Task: estimate the DFT (r2SCAN) result for CuCdAlS3 (Cm).
Answer: formation energy -0.89 eV/atom

Task: estimate the r2SCAN+rVV10 result for ordered Bi2Te0.5Se2.5 (P2/m).
Answer: formation energy -0.39 eV/atom

Task: estimate the r2SCAN+rVV10 result for Pr9In2As8 (R-3m).
Answer: formation energy -1.56 eV/atom

Task: estimate the DFT (r2SCAN) result for Pd18P23S13 (P1).
Answer: formation energy -0.48 eV/atom

Q: What does r2SCAN+rVV10 give for Sn3O2Br2 (C2/m)?
A: The formation energy is -1.14 eV/atom.

Task: estimate the DFT (r2SCAN) result for CsY2Sc2GeS4 (R-3m).
Answer: formation energy -1.91 eV/atom

Task: estimate the DFT (r2SCAN) result for ScTaO4 (I-4m2).
Answer: formation energy -3.45 eV/atom

Q: What does DFT (r2SCAN) give for OsRh31Ge16 (Pm)?
A: The formation energy is -0.40 eV/atom.

Task: estimate the DFT (r2SCAN) result for ScTiN2 (R-3m).
Answer: formation energy -2.06 eV/atom

Task: estimate the DFT (r2SCAN) result for RbInSe2 (C2/c).
Answer: formation energy -1.13 eV/atom

Q: What does DFT (r2SCAN) give for Ba3Sr4Ge13 (P2_1/m)?
A: The formation energy is -0.56 eV/atom.

Q: What does DFT (r2SCAN) give for CdBe4Te5 (Pmn2_1)?
A: The formation energy is -0.45 eV/atom.

Task: estimate the DFT (r2SCAN) result for Sc8Ti7N14 (C2/m).
Answer: formation energy -2.03 eV/atom

Q: What does DFT (r2SCAN) give for RaLa24As23 (I422)?
A: The formation energy is -1.44 eV/atom.

Q: What does DFT (r2SCAN) give for ThCoGe (P63/mmc)?
A: The formation energy is -0.57 eV/atom.

Q: What does DFT-PBEsol give for kotulskite (PdTe) (P63/mmc)?
A: The formation energy is -0.38 eV/atom.
Experiment gives it a formation enthalpy of -37.7 kJ/mol (kotulskite, 298.15 K).

Q: What does r2SCAN+rVV10 give for 2H-TaTe2 (P63/mmc)?
A: The formation energy is -0.40 eV/atom.

Task: estimate the r2SCAN+rVV10 result for Cu3PTe4 (I-42m).
Answer: formation energy -0.02 eV/atom

Q: What does DFT (r2SCAN) give for κ-Hf9Re4B?
A: The formation energy is -0.38 eV/atom.

Q: What does DFT (r2SCAN) give for Sr2ZnO3 (C2/c)?
A: The formation energy is -2.53 eV/atom.

Task: estimate the DFT (r2SCAN) result for Ca3O(CO4) (I4/mcm).
Answer: formation energy -2.68 eV/atom

Task: estimate the r2SCAN+rVV10 result for KMoN2 (C2/c).
Answer: formation energy -0.54 eV/atom

Q: What does DFT (r2SCAN) give for BeAl2SnN4 (Cm)?
A: The formation energy is -1.03 eV/atom.

Task: estimate the r2SCAN+U result for Mg6Cr5VO24 (P2_1/m).
Answer: formation energy -2.21 eV/atom

Q: What does r2SCAN+U give for Ra3Mo2O9 (R-3c)?
A: The formation energy is -2.66 eV/atom.

Q: What does DFT (r2SCAN) give for WReOs2 (Cmcm)?
A: The formation energy is 0.00 eV/atom.

Task: estimate the DFT (r2SCAN) result for Ba2PtAu2 (Cmcm).
Answer: formation energy -0.80 eV/atom

Task: estimate the r2SCAN+rVV10 result for AlPO4 (aluminium orthophosphate) (P-1).
Answer: formation energy -2.86 eV/atom
As measured, AlPO4 (phase not stated) has a formation enthalpy of -1733 kJ/mol (298 K).

Task: estimate the DFT (r2SCAN) result for TiCoSi (Pnma).
Answer: formation energy -0.76 eV/atom

Task: estimate the hybrid DFT (HSE06) result for Ba2Fe2O5 (dibarium ferrite) (P4/mmm).
Answer: formation energy -2.23 eV/atom

Task: estimate the DFT (r2SCAN) result for ThCo3 (Cmcm).
Answer: formation energy 0.06 eV/atom

Q: What does HSE06+D3 give for Si2As4Se (Pnma)?
A: The formation energy is -0.02 eV/atom.